PET-OMat-S (machine-learned potential) predicts that Bi$_{2}$Ni$_{3}$Te$_{2}$ in #12 (remark: without LO-TO splitting) has a highest optical phonon frequency at Γ of 195 cm-1. SevenNet-0 (machine-learned potential) gives CdAuAgO$_{2}$ in #15 a formation enthalpy of -0.42 eV per atom. DFT-HSE06 predicts that In$_{2}$Ni$_{2}$Sr in #12 has a bulk modulus K of 58 GPa. DFT-r2SCAN gives MnLaNP in #129 (+1.5% (001) biaxial strain) (remark: doubtful) an orbital part of the moment on the most strongly magnetic element of 0.010 μ_B, an E$_{strained}$ − E$_{unstrained}$ of 6.773 meV per atom and an average in-plane stress (σ$_{xx}$ + σ$_{yy}$)/2 (tensile > 0) of 4.696 GPa. HSEsol predicts that Zr$_{2}$HfGeS$_{8}$ in #21 has a calculated energy band gap of 1.14 eV. HSE06+D3(BJ) predicts that C12H16Cl2AuN4O2 in #2 ((001) biaxial strain, ε = -0.8%) has a calculated energy band gap of 0.00 eV. DFT-r2SCAN gives RaPtCl6 in R-3m (+0.75% biaxial strain in the (0001) plane) a mean atomic volume of 27.0 Å^3/atom. SOGGA gives Bi$_{4}$Sc$_{5}$Se in #87 (remark: doubtful: it includes the strain energy of another functional's geometry) a formation enthalpy of -0.87 eV per atom. DFT-PBEsol gives Cr$_{4}$Mo$_{2}$V$_{3}$ in #164 (pressurized to 10 GPa) a mean atomic volume of 12.2 Å^3/atom. DFT-PBEsol predicts that Cu$_{5}$Ge in #12 (-3.6% (100) biaxial strain) has a mean atomic volume of 11.6 Å^3/atom. DFT-r2SCAN gives Ta2MoRu8Ni in P3m1 (on the lattice of Ta2MoCo8Ni) a density of states N(E) averaged over approximately E$_{F}$ ± 0.4 eV of 0.863 states/eV per atom. DFT-PBEsol predicts that CoPd3In2 in Cm has a mean distance d$_{avg}$ of the 12 nearest atoms from the Pd site of 2.825 Å. rev-vdW-DF2 gives In$_{6}$S$_{4}$Se$_{2}$Te$_{3}$ in #8 a mean distance d$_{avg}$ of the 6 nearest atoms from the In site of 2.873 Å. DFT-PBEsol gives MnCoP in P4/nmm a formation enthalpy of -0.64 eV per atom. rev-vdW-DF2 predicts that ReSSe in #8 has a formation enthalpy of -0.31 eV per atom. r2SCAN+rVV10 gives Sb$_{2}$STe$_{2}$ in #10 (ε_[010] = -2%, uniaxial) a median ħω of optical transitions of 1.854 eV, an E$_{strained}$ − E$_{unstrained}$ of 2.464 meV per atom and a σ (uniaxial, tension positive) of -1.304 GPa.